[TASK on r²SCAN geometries] 4H-SiC (P63mc) with Sb on 1.56% of the Si sites (7.6×10²⁰ cm⁻³), periodic array of neutral dopants, site beside 4 C (hexagonal), at the undoped r2SCAN lattice, site symmetry 3m, no spin-orbit coupling (remark: not checked against measurements; another form is close in energy, and other methods may prefer it): height of the Fermi level above the conduction band bottom = 0.327 eV
[r2SCAN] Nb-doped InGaZnO₄ (R3m, 11.1% of In sites substituted, 1.4×10²¹ cm⁻³), crystalline, separate Ga and Zn layers, periodic dopants (q = 0, site sym. m), undoped r2SCAN cell, w/o SOC (remark: not checked against measurements; another form is close in energy, and other methods may prefer it): height of the Fermi level above the conduction band bottom = 1.264 eV
[TASK on r²SCAN geometries] cubic In₂O₃ (space group Ia-3) in which W replaces 3.12% of the In atoms (9.5×10²⁰ cm⁻³), ordered array of neutral impurities, 6 nearest-neighbor O, pure host's r2SCAN lattice, local symmetry 2, spin-orbit coupling neglected (remark: not checked against measurements; another form is close in energy, and other methods may prefer it): height of the Fermi level above the conduction band bottom = 1.093 eV
[LAK on r²SCAN geometries] 3C-SiC (F-43m) containing 1.8×10²¹ cm⁻³ of substitutional P_Si (3.7% of the Si sublattice), without spin-orbit coupling, periodic arrangement of neutral dopant atoms, undoped bulk r2SCAN cell dimensions (remark: not checked against measurements): height of the Fermi level above the conduction band bottom = 0.686 eV
[HSE06 on r²SCAN geometries] β-Ga2O3 (C2/m) with Ge on 2.5% of the Ga sites (9.5×10²⁰ cm⁻³), periodic array of neutral dopants, site beside 4 O, at the undoped r2SCAN lattice, site symmetry m, no spin-orbit coupling (remark: not checked against measurements; another form is close in energy, and other methods may prefer it): Fermi energy measured from the bottom of the conduction band for rigid filling of the undoped host bands with as many electrons = 1.044 eV, electronic density of states at EF from the undoped band structure, rigidly filled with the same number of conduction electrons = 1.7e+21 per eV per cm³
[r2SCAN] β-Ga₂O₃:Cl (C2/m, [Cl] = 6.3×10²⁰ cm⁻³, on 1.11% of O sites), periodic array of neutral dopants, site beside 3 Ga (1 of them tetrahedral), at the undoped r2SCAN lattice, no spin-orbit coupling (remark: not checked against measurements): Fermi energy measured from the bottom of the conduction band for rigid filling of the undoped host bands with as many electrons = 0.838 eV, electronic density of states at EF from the undoped band structure, rigidly filled with the same number of conduction electrons = 1.4e+21 per eV per cm³
[TASK on r²SCAN geometries] P63mc ZnO containing 2.6×10²¹ cm⁻³ of Al_Zn substitutional defects (6.25% of Zn sites), without spin-orbit coupling, periodic arrangement of neutral dopant atoms, undoped bulk r2SCAN cell dimensions (remark: not checked against measurements): Fermi energy measured from the bottom of the conduction band for rigid filling of the undoped host bands with as many electrons = 1.711 eV, electronic density of states at EF from the undoped band structure, rigidly filled with the same number of conduction electrons = 3.2e+21 per eV per cm³
[TASK on r²SCAN geometries] GaAs (F-43m) at a substitutional Te doping level of 6.9×10²⁰ cm⁻³ (As-site dopant fraction x = 3.12%), without spin-orbit coupling, periodic arrangement of neutral dopant atoms, undoped bulk r2SCAN cell dimensions (remark: not checked against measurements): Fermi energy measured from the bottom of the conduction band for rigid filling of the undoped host bands with as many electrons = 0.656 eV, electronic density of states at EF from the undoped band structure, rigidly filled with the same number of conduction electrons = 3.4e+21 per eV per cm³
[HSE06 on r²SCAN geometries] SiGe (F-43m) at a substitutional Sb doping level of 7.3×10²⁰ cm⁻³ (Ge-site dopant fraction x = 3.12%), long-range-ordered alloy, regularly spaced neutral dopants, constrained to the pristine r2SCAN cell, no SO coupling (remark: not checked against measurements): Fermi level relative to the conduction band minimum of the undoped host at the same electron concentration with a jellium background = 0.244 eV
[TASK on r²SCAN geometries] Si₃Ge (P-4m2) with a substitutional As concentration of 3.8×10²⁰/cm³ (3.12% of Ge lattice sites), long-range-ordered alloy, regularly spaced neutral dopants, constrained to the pristine r2SCAN cell, no SO coupling (remark: not checked against measurements; the sampled k-points may miss some valleys): height of the Fermi level above the conduction band bottom = 0.355 eV
[r2SCAN] Sb-doped InGaZnO₄ (R3m, 11.1% of Zn sites substituted, 1.4×10²¹ cm⁻³), crystal with separate Ga and Zn layers, neutral dopants in a periodic supercell, undoped r2SCAN lattice parameters, without SOC (remark: not checked against measurements): height of the Fermi level above the conduction band bottom = 0.835 eV
[TASK on r²SCAN geometries] cubic In₂O₃ (space group Ia-3) in which H replaces 2.08% of the O atoms (9.5×10²⁰ cm⁻³), without spin-orbit coupling, periodic arrangement of neutral dopant atoms, undoped bulk r2SCAN cell dimensions (remark: not checked against measurements): Fermi energy measured from the bottom of the conduction band for rigid filling of the undoped host bands with as many electrons = 1.110 eV, electronic density of states at EF from the undoped band structure, rigidly filled with the same number of conduction electrons = 1.6e+21 per eV per cm³
[LAK on r²SCAN geometries] ZnO (P63mc) with Zr on 2.08% of the Zn sites (8.8×10²⁰ cm⁻³), periodic array of neutral dopants, at the undoped r2SCAN lattice, no spin-orbit coupling (remark: not checked against measurements): Fermi level relative to the conduction band minimum of the undoped host at the same electron concentration with a jellium background = 1.442 eV
[LAK on r²SCAN geometries] β-phase Ga₂O₃ (C2/m) at a doping level of 3.2×10²¹ cm⁻³ (Ge substituting for 8.33% of the Ga atoms), periodic supercell, dopant charge state q = 0, site next to 4 O, undoped r2SCAN cell parameters, site point group m, SOC not included (remark: not checked against measurements; another form is close in energy, and other methods may prefer it): Fermi energy measured from the bottom of the conduction band for rigid filling of the undoped host bands with as many electrons = 1.880 eV, electronic density of states at EF from the undoped band structure, rigidly filled with the same number of conduction electrons = 3.6e+21 per eV per cm³
[HSE06 on r²SCAN geometries] P63mc ZnO containing 2.6×10²¹ cm⁻³ of Br_O substitutional defects (6.25% of O sites), without spin-orbit coupling, periodic arrangement of neutral dopant atoms, undoped bulk r2SCAN cell dimensions (remark: not checked against measurements): Fermi energy measured from the bottom of the conduction band for rigid filling of the undoped host bands with as many electrons = 1.760 eV, electronic density of states at EF from the undoped band structure, rigidly filled with the same number of conduction electrons = 3.1e+21 per eV per cm³
[HSE06 on r²SCAN geometries] In2O3 (Ia-3) with Sn on 6.25% of the In sites (1.9×10²¹ cm⁻³), periodic array of neutral dopants, site beside 6 O, at the undoped r2SCAN lattice, site symmetry -3, no spin-orbit coupling (remark: not checked against measurements; another form is close in energy, and other methods may prefer it): Fermi energy measured from the bottom of the conduction band for rigid filling of the undoped host bands with as many electrons = 1.708 eV, electronic density of states at EF from the undoped band structure, rigidly filled with the same number of conduction electrons = 2.3e+21 per eV per cm³